Simulation summary

## CaI2 in Pnnm, (001) surface, 13.7 Å film
PBEsol+D3(BJ) results
remark: doubtful: it includes the strain energy of another functional's geometry
surface energy: 0.45 J/m²

## CaZnO2 (11-20) in R-3m, No. 166, 6.4 Å thick film
r2SCAN results
calculated smallest direct gap: 1.980 eV